rev-vdW-DF2 predicts that atomic fluorine adsorbed on the Si-terminated (112) surface of tetragonal MoSi2 with 7.3 preadsorbed silicon atoms per nm² (lateral cell area: 1.24 nm²) (remark: this method missed its lab check on clean surfaces; the surface itself rearranges; the layer rearranges into a lower form than its reference; the search may have missed a lower arrangement of the layer) has a surface binding energy of the adsorbate, E_b (negative if bound) of -5.40 eV and an adsorption energy difference from the bare surface (positive if weaker) of 0.21 eV.
r2SCAN+rVV10 gives CF2 adsorbed on OH-terminated amorphous SiO2 (4.1 OH nm⁻²) (molecular adsorption, coverage 0.69 nm⁻²) (remark: this method missed its lab check; one small patch, and a learned potential made the glass; the surface is metastable, as it has a lower form; at best metastable, as a reacted form is lower in r2SCAN+rVV10) an adsorption energy, negative when adsorption is favourable of -0.56 eV.
r2SCAN+rVV10 in VASP predicts that Si(nPr)(OMe)3 adsorbed on Si0.5Ge0.5(100)-(2×1), with one H on each dimer atom (molecular adsorption, coverage 0.41 nm⁻²) (remark: not checked against measurements; one random arrangement of the alloy) has an adsorption energy, negative when adsorption is favourable of -0.52 eV.
vdW-DF2 predicts that WCl6 adsorbate on the clean (0001) surface of cobalt (molecular adsorption, coverage 1.19 nm⁻²) (remark: the same calculation in r2SCAN+rVV10 missed its lab check; partly dissociated, with a bond stretched by over 18%; at best metastable, as a reacted form is lower in r2SCAN+rVV10) has an adsorption energy, negative when adsorption is favourable of -1.71 eV.
r2SCAN+rVV10 gives clean NiSi(010) with adsorbed CF3COOH, face indexed in Pnma with b the shortest axis (molecular adsorption, coverage 0.89 nm⁻²) (remark: not checked against measurements; the thin slab distorts; the surface is metastable, as it has a lower form; at best metastable, as a reacted form is lower in r2SCAN+rVV10) an adsorption energy, negative when adsorption is favourable of -2.36 eV.
rev-vdW-DF2//r2SCAN+rVV10 gives InMe3 adsorbed on bare monoclinic HfO2(-111) (coverage 0.76 per nm², intact) (remark: not checked against measurements) an adsorption energy, negative when adsorption is favourable of -1.16 eV.
r2SCAN+rVV10//rev-vdW-DF2 predicts that CO on Rh(111) with 3.0 preadsorbed Cl atoms per nm² (lateral cell area: 1.01 nm²) (remark: the same calculation in rev-vdW-DF2 missed its lab check on clean surfaces; the slab's lower magnetic state isn't used) has a surface binding energy of the adsorbate, E_b (negative if bound) of -2.27 eV and an adsorption energy difference from the bare surface (positive if weaker) of 0.03 eV.
RPBE-D3//r2SCAN+rVV10 gives AlMe3 adsorbed on bare rutile TiO2(110) (coverage 0.87 per nm², intact) (remark: not checked against measurements; partly dissociated, with a bond stretched by over 18%; depends on the slab's thickness; counts from the monomer, though the vapour can be largely dimers; at best metastable, as a reacted form is lower in r2SCAN+rVV10) an adsorption energy, negative when adsorption is favourable of -1.27 eV.
rev-vdW-DF2//r2SCAN+rVV10 predicts that atomic F adsorbed on chlorinated α-Al2O3(0001), with 5.1 terminal Cl and 5.1 bridging OH per nm² (coverage 0.73 per nm²) (remark: not checked against measurements; distant slab atoms move, so it may depend on the cell's size; at best metastable, as a reacted form is lower in r2SCAN+rVV10) has an adsorption energy, negative when adsorption is favourable of -2.41 eV and an adsorption energy with respect to 1/2 F2(g) of -1.23 eV.
RPBE//rev-vdW-DF2 gives CO adsorbed on Ru(0001) precovered with 7.9 CO per nm² (1.02 nm² cell) (remark: the same calculation in rev-vdW-DF2 missed its lab check on clean surfaces) a surface binding energy of the adsorbate, E_b (negative if bound) of -0.88 eV and an adsorption energy difference from the bare surface (positive if weaker) of 0.77 eV.
RPBE-D3//r2SCAN+rVV10 gives GaMe3 adsorbed on Si(100)-(2×1), with one F on each dimer atom (molecular adsorption, coverage 0.85 nm⁻²) (remark: not checked against measurements; at best metastable, as a reacted form is lower in r2SCAN+rVV10) an adsorption energy, negative when adsorption is favourable of -0.18 eV.
rev-vdW-DF2 predicts that SiH4 adsorbed on Si-terminated ZrSi2(021) (axes c < a < b) (remark: this method missed its lab check) has a surface binding energy of the adsorbate, E_b (negative if bound) of -0.35 eV.
r2SCAN+rVV10 gives 1,3-dimethylimidazol-2-ylidene adsorbed on bare Mo(110) (molecular adsorption, coverage 0.89 nm⁻²) (remark: this method missed its lab check) an adsorption energy, negative when adsorption is favourable of -3.68 eV.
RPBE-D3//r2SCAN+rVV10 predicts that NO adsorbed on AlN(0001), with NH2 on three in four of the top Al atoms and NH3 on the rest (coverage 1.00 per nm², intact) (remark: not checked against measurements; the slab has an unscreened polarization field) has an adsorption energy, negative when adsorption is favourable of -0.23 eV.
rev-vdW-DF2//r2SCAN+rVV10 gives SiH3(NMe2) adsorbed on 4H-SiC(0001), with one H on each top Si atom (molecular adsorption, coverage 1.02 nm⁻²) (remark: not checked against measurements) an adsorption energy, negative when adsorption is favourable of -0.33 eV.
rev-vdW-DF2 predicts that adsorbed TaCl5 on clean TiN(100) (molecular adsorption, coverage 0.86 nm⁻²) (remark: the same calculation in r2SCAN+rVV10 missed its lab check) has an adsorption energy, negative when adsorption is favourable of -4.09 eV.